DFT results

orthorhombic NbW₂Mo₃ (space group Cmm2, No. 35), +1.5% biaxial strain in the (010) plane by PBE -> near-Fermi-level density of states (DOS, window half-width ≈ 0.2 eV) 0.520 states/eV per atom, energy difference ΔE with respect to the unstrained lattice 9.371 meV per atom, average in-plane stress (tensile positive) 6.122 GPa
rhombohedral TiIrSi₄ (space group R-3m, No. 166), on the lattice of TiNiSi4 by PBEsol -> near-Fermi-level density of states (DOS, window half-width ≈ 0.2 eV) 0.338 states/eV per atom
tetragonal tin antimonide (SnSb) (space group P4/mmm, No. 123) by LAK -> near-Fermi-level density of states (DOS, window half-width ≈ 0.2 eV) 0.570 states/eV per atom
trigonal Cu₂Al₃ (space group P-3m1, No. 164), +1.6% biaxial strain in the (0001) plane by PBEsol -> near-Fermi-level density of states (DOS, window half-width ≈ 0.2 eV) 0.276 states/eV per atom, energy difference ΔE with respect to the unstrained lattice 5.775 meV per atom, average in-plane stress (tensile positive) 3.755 GPa
tetragonal Li₃Al (space group I4/mmm, No. 139) by PBEsol -> near-Fermi-level density of states (DOS, window half-width ≈ 0.2 eV) 0.398 states/eV per atom, average v_F 6.643 10⁵ m/s
hcp titanium by r2SCAN -> near-Fermi-level density of states (DOS, window half-width ≈ 0.2 eV) 0.898 states/eV per atom, average v_F 3.027 10⁵ m/s
NbTaC2 (space group P4/mmm) by PBEsol -> near-Fermi-level density of states (DOS, window half-width ≈ 0.2 eV) 0.344 states/eV per atom, average v_F 8.515 10⁵ m/s
monoclinic PdNi₃Ge₄ (space group Pm, No. 6), -1% uniaxial strain along [100] by PBEsol -> near-Fermi-level density of states (DOS, window half-width ≈ 0.2 eV) 0.321 states/eV per atom, energy difference ΔE with respect to the unstrained lattice 0.739 meV per atom, longitudinal stress in uniaxial tension (+) or compression (−) -1.526 GPa
monoclinic PtRuGeSi (space group Pm, No. 6), on the lattice of PtNiGeSi by PBE -> near-Fermi-level density of states (DOS, window half-width ≈ 0.2 eV) 0.574 states/eV per atom
monoclinic bismuth monoselenide (BiSe) (space group P2₁/c, No. 14) by PBE+D4 -> near-Fermi-level density of states (DOS, window half-width ≈ 0.2 eV) 0.335 states/eV per atom
rhombohedral TiInO₃ (space group R3c, No. 161) by MS2 -> near-Fermi-level density of states (DOS, window half-width ≈ 0.2 eV) 0.551 states/eV per atom
B27 titanium monosilicide by PBE -> near-Fermi-level density of states (DOS, window half-width ≈ 0.2 eV) 0.284 states/eV per atom